DFT results

Calculations on Ca2InN (Cmcm) (wavelength: 633, thickness: 10) with r2SCAN+rVV10 yield a smallest eigenvalue of the plasma frequency tensor of 0.55 eV, an E<sub>p</sub>,mid/E<sub>p</sub>,max of the three principal plasma energies of 0.69, a R(633 nm) of 47 %, a −ε<sub>1</sub>/ε<sub>2</sub> at 633 nm of 0.00, a L* value of 72 and a redness (a*) of 3. Calculations on Th4AlP3 (Pm-3m) with DFT-r2SCAN yield a net spin moment of 0.00 μB/atom. With DFT-r2SCAN, we obtain for Ga<sub>8</sub>Ni<sub>7</sub> (Pm-3m, #221) a modulus of rigidity (G) of 53 GPa and a Young's modulus of 144 GPa. Calculations on NaTaB<sub>2</sub>O<sub>6</sub> (R-3, #148) with DFT-HSE06 yield an ε<sub>s</sub> of 11.3.